Computed values

At the r2SCAN+D3(BJ)-ATM level, an I_Br center in zinc-blende LiBr (site fraction 1/27) shows a substitution energy of 0.70 eV.